1. Ti3AlC2 [P63/mmc], Fe substituting for Al, 1 in 8: r2SCAN density of states N(E) averaged over approximately E$_F$ ± 0.4 eV 0.349 states/eV per atom, electron spin polarization in an energy window around E$_F$ 1.29 %, total magnetic moment per cell 1.498 μB, largest local magnetic moment (spin contribution) 2.933 μB
2. tetragonal rutile VO$_2$, phosphorus atom occupying an oxygen lattice site ($\mathrm{P_{O}}$), 1/16 substitution: HSE06 (remark: doubtful: the cell isn't fully relaxed) density of states N(E) averaged over approximately E$_F$ ± 0.4 eV 0.007 states/eV per atom, total magnetic moment per cell 7 μB, largest local magnetic moment (spin contribution) 1.183 μB
3. trigonal Hf$_3$Se$_4$Te$_2$ [P3m1, trigonal]: r²SCAN+D3(BJ) density of states N(E) averaged over approximately E$_F$ ± 0.4 eV 0.148 states/eV per atom
4. Ag [Fm-3m], Al substituting for Ag, 1 in 27: vdW-DF3-opt1 (remark: doubtful) density of states N(E) averaged over approximately E$_F$ ± 0.4 eV 0.318 states/eV per atom